## gaseous BMe2(OEt), name: ethoxydimethylborane
binary-encounter-Bethe (BEB) theory on Hartree-Fock orbitals with an ωB97M-V threshold results
remark: not checked against measurements
Maxwellian electron-impact ionization rate coefficient at T_e = 2 eV: 1.7e-16 m³/s
Maxwellian electron-impact ionization rate coefficient at T_e = 3 eV: 1.7e-15 m³/s
Maxwellian electron-impact ionization rate coefficient at T_e = 5 eV: 1.4e-14 m³/s
Maxwellian electron-impact ionization rate coefficient at T_e = 10 eV: 8.6e-14 m³/s

## otherwise hydrogen-terminated Si(110) surface, band of the Si-H stretch of SiH bonded to Ge and two Si (one mode per cell) at the reacting site after the step GeH3* → GeH* + H2(g) (at two bonded surface atoms (Ge-GeH3 and Ge-H)), 1.3 nm² cell
PBEsol results
remark: not checked against measurements; the product may have lower forms
integrated IR absorption intensity per cell, polarised along the surface normal: 2.6 km/mol

## wurtzite AlN with Y on 4.17% of the cation sites, stress-free, one quasi-random Al46Y2N48 cell, single domain
r2SCAN results
remark: not checked against measurements
piezoelectric coefficient e33: 1.54 C/m²
piezoelectric coefficient e31: -0.60 C/m²
piezoelectric coefficient e15: -0.33 C/m²
piezoelectric modulus e31,f of a laterally clamped film: -1.08 C/m²

## amorphous-phase InGaZnO4, Zn atom (bonded to 5 O; 2.49 Å from the defect) at interstitial H (charge +1; as a hydroxyl; nearest metals Ga at 2.3 Å, Zn at 2.5 Å, Zn at 2.5 Å, In at 2.6 Å and Zn at 2.7 Å)
r2SCAN results
remark: such values missed their lab check; a learned potential made the glass
⁶⁷Zn NMR quadrupolar coupling parameter C_Q: 22.5 MHz
η_Q: 0.79

## Si3N4/Si(001) stack, model's 56 N atoms bonded to three Si in the amorphous Si3N4 in a stack
PBEsol on HSE06 geometries results
remark: atoms' shifts narrowly missed their lab check; one small model of the interface
mean initial-state ΔBE(N 1s) relative to the a-Si3N4 interior average: 0.02 eV
lowest value of the initial-state N 1s core-level shift (CLS) with the mean line inside the a-Si3N4 layer taken as zero: -0.89 eV
upper end of the range of initial-state N 1s binding-energy shifts from the average line inside the a-Si3N4: 0.95 eV

## thermal Ru ALD on Ru(10-15) using (ethylbenzene)(1,3-butadiene)Ru(0) and H2O, doses: 10 Pa for 2 s then 100 Pa for 10 s, with 5 s purges, PhEt: ethylbenzene
a mean-field microkinetic model on r2SCAN+rVV10//rev-vdW-DF2 (worse than guessing on published processes) results
remark: this model missed its lab check; every site acts as a step edge in the model; the precursor already loosens a ligand as it lands; the model has no sink for the precursor's carbon, so any that stays limits growth; no sign that the precursor is stable
upper edge of the ALD window within the scanned range of 50 to 400 °C: 400 °C

## a shorted capacitor of polar (Pca21) Hf0.5Zr0.5O2 (001) between W(110) electrodes, 8 cation planes thick, ordered alloy, bcc W strained to fit the film, abrupt single-domain model, polarization counted from cubic fluorite, with 1/2 O added for each outermost cation at its top interface, polarized away from the top interface, at the interface that the polarization points away from
r2SCAN+rVV10 results
remark: not checked against measurements
surface density of contacts between the film's Zr and the electrode's W: 12.6 per nm²
smallest interatomic separation between film-side Zr and electrode-side W: 3.14 Å
average Zr–W contact length (Zr in the film, W in the electrode): 3.58 Å

## gas-phase reaction Al(CH3O)I2 → Al(CH3O)I + I
rev-vdW-DF2//PBE0-D3(BJ) results
remark: not checked against measurements
enthalpy of reaction at 298 K: 311.3 kJ mol⁻¹

## slab model of the monoclinic Hf0.5Zr0.5O2 (100) surface (P21/c, free-standing, 6 cation layers), Hf and Zr in alternate planes, bare
one-shot HSE06 on r2SCAN+rVV10 orbitals and geometries results
remark: not checked against measurements; the k-mesh can miss a band edge
bulk-referenced electron affinity (average of the two surfaces): 3.11 eV

## gas-phase dissociative ionization e⁻ + CF3OH → CF3O⁺ (much stretched) + H + 2 e⁻, parent molecule: trifluoromethanol
B2GP-PLYP-D3(BJ)//ωB97X-D3(BJ) results
remark: this method's mean absolute error is over its lab check's limit; DFT may falsely share the charge between the ion's pieces
thermodynamic threshold energy at 0 K: 17.71 eV

## SiCl3CH3* → CH3* + SiCl3* on Si-terminated tetragonal MoSi2(112)
harmonic transition-state theory on RPBE//rev-vdW-DF2 results
remark: a lower path, on which other bonds change too, may exist; the reactant is unbound in this method, so this means little
log10 of the forward rate coefficient in s⁻¹ at 200 °C: -8.5
log10 of the forward rate coefficient in s⁻¹ at 300 °C: -5.0
log10 of the forward rate coefficient in s⁻¹ at 400 °C: -2.4

## aluminum-doped o-HfO2 (Pbcn), dopant content 18.8% of cation sites, compensating oxygen-vacancy content 4.69% of oxygen sites, stress-free, one quasi-random Hf26Al6O61 cell
r2SCAN+rVV10 results
remark: not checked against measurements
calculated band gap E_g (counting any defect levels): 4.36 eV

## amorphous Si3N4 with 4.3 NH2 and 4.3 NH per 100 Å² of surface, reaction N-H* + RuCpEt(CO)2 → N-RuEt(CO)2* + CpH (RuCpEt(CO)2 = dicarbonyl(cyclopentadienyl)(ethyl)ruthenium) at a full inhibitor layer of acetylacetone (enol) (bound by Hacac + NH2* → C5H7O2* + NH3; 3.4 per nm²), 1.16 nm² cell
optB88-vdW//r2SCAN+rVV10 results
remark: not checked against measurements; from a constrained structure, not a true saddle; its edge-sharing tetrahedra may be unusually reactive; one patch of a glass that a learned potential made; the slab has a lower form
energy of the transition state with respect to the separated reactants: 4.79 eV
activation energy from the adsorbed state: 5.62 eV
transition-state energy difference between the inhibited and uninhibited surfaces (inhibited − uninhibited, each at its best site): 4.16 eV

## tetragonal HfO2 in P42/nmc with non-compensating O vacancies at 1.56% of the O sites, stress-free, Hf32O63 cell
HSE06 on r2SCAN+rVV10 geometries results
remark: the same calculation in r2SCAN+rVV10 missed its lab check
relative energy with respect to the ferroelectric Pca2_1 phase: 73.5 meV per formula unit

## gaseous dichlorodioxomolybdenum (MoO2Cl2), O atom (bonded to Mo; one of 2 alike), isolated molecule
PBEsol ΔSCF on r2SCAN+rVV10 geometries results
remark: its lab check passed, but lacked some of these elements
O 1s XPS binding energy on the vacuum scale with single-line experimental calibration: 538.47 eV
ΔE_B(O 1s) relative to O bound to 2 H in H2O(g): -1.43 eV

## gadolinium and niobium co-doped tetragonal-phase Hf0.5Zr0.5O2 (P42/nmc), at 12.5% and 12.5% of cation sites, respectively, stress-free, one quasi-random Hf12Zr12Gd4Nb4O64 cell
r2SCAN results
remark: the same calculation in r2SCAN+rVV10 missed its lab check
direction-averaged clamped-strain static permittivity: 39.2
lowest principal low-frequency permittivity at constant strain, electronic plus ionic: 22.3
intermediate principal static κ at fixed strain: 45.0
maximum principal value of the clamped static dielectric tensor (constant strain): 50.4

## 2-atom iridium cluster adsorbed on the hydrogen-passivated Si0.5Ge0.5(100)-(2×1) surface (one H on every dimer atom), lowest form found, including any reaction with the surface
HSE06+D3(BJ)//r2SCAN+rVV10 results
remark: the same calculation in r2SCAN+rVV10 missed its lab check; it reacts with the surface, and a lower structure may well be missing; the program warned about an electronic state
E_b = [n E_adatom/slab − E_cluster/slab − (n − 1) E_slab]/n: 0.83 eV
mean adsorption energy per atom relative to free atoms (positive = exothermic): 6.07 eV

## PtYAs (P6_3/mmc), r2SCAN structure
HSE06 + Boltzmann transport with a constant mean free path results
remark: not checked against measurements
three-axis average of the transverse orbital MR at a field-mean free path product of 100 T nm: 0.58 %
three-axis average of the transverse orbital MR at a field-mean free path product of 1000 T nm: 23 %
orbital magnetoresistance with field parallel to current (average of three axes, B times mean free path = 100 T nm): 0.20 %
orbital magnetoresistance with field parallel to current (average of three axes, B times mean free path = 1000 T nm): 5.5 %

## an isolated pair of neutral O and Hf atoms, lowest electronic state found, relative to the separate atoms
scalar-relativistic CCSD(T) results
remark: not checked against measurements; lacks spin-orbit coupling, which matters here
interatomic potential energy U(r) at r = 0.8 Å: 141.3 eV
interatomic potential energy U(r) at r = 0.9 Å: 78.87 eV
interatomic potential energy U(r) at r = 1 Å: 43.62 eV
interatomic potential energy U(r) at r = 1.1 Å: 22.27 eV
interatomic potential energy U(r) at r = 1.2 Å: 9.187 eV
interatomic potential energy U(r) at r = 1.3 Å: 1.065 eV

## AlNi (Pm-3m), (5 5 -1) free surface, unreconstructed, vicinal to (110), second lowest-energy edge termination in PBEsol at midway chemical potentials, whose least coordinated atom is Ni with 7 neighbours, with 0.5 fewer Al atoms per period than the crystal and its terraces would have
r2SCAN+rVV10 on rescaled PBEsol geometries results
remark: not checked against measurements
work function φ: 4.82 eV

## the gas-phase dissociative ionization e⁻ + TeI2 → TeI⁺ + I + 2 e⁻
PBE0-D3(BJ)//ωB97X-D3(BJ) results
remark: not checked against measurements
thermodynamic threshold energy at 0 K: 9.95 eV

## gas-phase dissociative ionization e⁻ + 1-C4H8 → CH2CHCH2CH2⁺ (rearranged) + H + 2 e⁻, parent molecule: 1-butene
CCSD(T)//ωB97X-D3(BJ) results
thermodynamic threshold energy at 0 K: 11.02 eV

## monoclinic (P21/c) HfO2 with Y on 6.25% of the cation sites and compensating vacancies on 1.56% of the O sites, clamped to the polar phase's (001) plane at -2% biaxial strain, in its own lowest orientation, one quasi-random Hf30Y2O63 cell
HSE06 on r2SCAN+rVV10 geometries results
remark: not checked against measurements
calculated band gap E_g (counting any defect levels): 5.14 eV

## short-circuited CoSi2(111)/AlN(0001)/CoSi2(111) capacitor with a wurtzite film and Si-terminated electrodes, 8 cation planes thick, fluorite-type CoSi2 strained to fit the film, abrupt single-domain model
PBEsol on r2SCAN+rVV10 geometries results
remark: not checked against measurements; an electrode reconstructed
internal electric field along the film normal (positive along the polarization): 2.5 MV/cm